vdW-DF-C09 gives BiSbSi$_{2}$O$_{7}$ (C2, #5) (remark: doubtful: it relaxed to a cell whose proportions differ from the given one's by over 8%) an electron effective mass of 0.57 m_e.
SCAN+rVV10 predicts that LiGaS2 (I-42d) has an electron effective mass of 0.37 m_e.
r²SCAN+rVV10 gives a 2D sheet of InSbSe (Pm, #6) (layer number N = 1) an electron effective mass of 0.23 m_e.
r²SCAN+rVV10 gives SiSbTe3 (R-3) an electron effective mass of 0.14 m_e.
BEEF-vdW gives RuFe$_{5}$Ti$_{3}$Si$_{2}$Ge (Cm, #8) (remark: doubtful: the gap is so narrow that the bands may be inverted) an electron effective mass of 1.85 m_e.
r2SCAN gives Hg$_{2}$MgSe$_{3}$ (Imm2, #44) an electron effective mass of 0.06 m_e.
r2SCAN gives cobalt phosphosulphide (P2$_{1}$/c, #14) an electron effective mass of 1.51 m_e.
HSEsol+SOC gives SnPtSe (Pca2$_{1}$, #29) an electron effective mass of 0.17 m_e.
r²SCAN+rVV10 predicts that Cd3Zn2S2Te3 (Imm2) has an electron effective mass of 0.11 m_e.
PBEsol predicts that ordered Ga$_{0.6}$Al$_{0.4}$P$_{0.8}$Sb$_{0.2}$ (Cm, #8) has an electron effective mass of 0.36 m_e.
PBEsol predicts that ordered In$_{0.2}$Ga$_{0.8}$P$_{0.8}$As$_{0.2}$ (R3m, #160) has an electron effective mass of 0.08 m_e.
HSE06 gives ordered Mg$_{0.2}$Zn$_{0.8}$Se$_{0.2}$Te$_{0.3}$S$_{0.5}$ (Pm, #6) an electron effective mass of 0.19 m_e.
MS1 predicts that Ca$_{7}$Ba$_{2}$Se$_{3}$Te$_{6}$ (Cm, #8) (remark: doubtful) has an electron effective mass of 0.39 m_e.
PBEsol predicts that Zn$_{4}$LuY$_{3}$P$_{4}$O$_{4}$ (Pm, #6) has an electron effective mass of 0.40 m_e.
vdW-DF-cx gives a 2D sheet of plumbous oxide (P6$_{3}$mc, #186) (4-layer-thick film) an electron effective mass of 0.60 m_e.
mBEEF gives RbKMg2BiSb (Imm2, No. 44) an electron effective mass of 0.14 m_e.